First-principles data

orthorhombic Cu₇Ag₃ (Pmmm) | DFT-PBEsol (remark: without LO-TO splitting) | highest-frequency Γ mode without LO–TO splitting 249 1/cm
orthorhombic HgCd₂MgSe₄ (Pmm2), Sb substitutional on Se (next to 2 Cd and 2 Hg), 1 in every 16 substituted | MS0 | calculated largest gap near EF 0.621 eV | calculated HOMO-LUMO energy gap ΔEHL 0.000 eV
Bi4Si3O12 (I-43d), Ni substituting for Bi, 1 in 8 | DFT-r2SCAN | lattice constant a 10.23 Å | relative change in volume per atom -2.176 %
(110)-oriented tetragonal AlAg₂Ti surface (P4/mmm), film thickness 6.3 Å | r²SCAN+rVV10 (remark: doubtful) | near-Fermi-level density of states (DOS, window half-width ≈ 0.2 eV) 0.535 states/eV per atom
triclinic CuLu₃O₆ (P1̄) | DFT-HSE06 | lattice constant a 3.482 Å | b-axis lattice constant 5.334 Å | unit cell dimension c 6.819 Å | density 9.183 g cm⁻³ | nearest-neighbor distance averaged over all atoms 2.012 Å | Lu–neighbour distance averaged over the 6 closest atoms 2.259 Å
TaSnS4 (P21/m) | DFT-PBEsol | near-Fermi-level density of states (DOS, window half-width ≈ 0.4 eV) 0.264 states/eV per atom
(001)-oriented orthorhombic Zn₆Ni₅Mn surface (Immm), film thickness 5.6 Å | DFT-PBEsol | near-Fermi-level density of states (DOS, window half-width ≈ 0.2 eV) 0.525 states/eV per atom | near-EF spin polarization -24.03 % | maximum local spin moment 3.248 μ_B
TiCu3 (Pmmn), (100) surface, 4.3 Å film | DFT-HSE06 | calculated E_gap 0.0 eV
hexagonal Nb₃S₄ (P6₃/m), Br substitutional on S (6-fold site), with 12.5% bromine | WC | near-Fermi-level density of states (DOS, window half-width ≈ 0.4 eV) 0.419 states/eV per atom
(110)-oriented cubic RuTaLiSi surface (F4̄3m), film thickness 14.8 Å | DFT-r2SCAN | calculated E_gap 0.0 eV
AuMgSr₂, (110) thin film, ≈8-Å-thick layer, indices in the ordered crystal's lattice basis | DFT-r2SCAN | electron work function 2.5 eV
hexagonal Zr₅Sb₃P (P6₃/mcm), neutral N interstitial defect, cell size N_atoms = 36 | r²SCAN+SOC | near-Fermi-level density of states (DOS, window half-width ≈ 0.4 eV) 0.508 states/eV per atom